First-principles data

crystal, space group, system, functional, remark, mean electron mass [electron masses]
TiHfO4, P4/nbm, -, GLLB-SC, doubtful, 1.80
MgSrF4, P4/mmm, -, PBE, -, 0.52
Ba2ZrTiO6, P4/mmm, -, PBEsol, -, 0.62
Sr2PbTiO6, P4mm, -, LDA, doubtful: it relaxed to a cell whose proportions differ from the given one's by over 8%, 0.32
Hf2N2O, C2/c, "(001) biaxial strain, ε = -1%", r2SCAN, -, 0.76
ZrSn2S6, C2/m, -, GLLB-SC, -, 0.82
TiSn2S3Se3, P3m1, "+2.4% biaxial strain in the (0001) plane, other dimensions held", PBE+D3(BJ), doubtful, 0.81
Zn3Cd4MgO8, Pm, -, LDA, -, 0.09
GeSi5N8, Pm, -, MS2, -, 0.43
β-NaS, P63/mmc, -1.5% biaxial strain in the (11-20) plane, PBE+D3, -, 0.53
Hf2SrBaO6, P4/mmm, -, PBE, -, 0.48
GaAlSb2, Cm, -, PBEsol, -, 0.07
ScAl4GaN6, P3m1, -, r2SCAN+rVV10, -, 1.02
Sc2InAlN4, R-3m, +1.2% biaxial strain in the (0001) plane, PBEsol, -, 0.53
Mo2WS4Se2, P3m1, uniaxial [1-100] strain of +2.25%, SCAN, -, 0.60
HfSnSi2O8, Immm, -, PBE, -, 0.32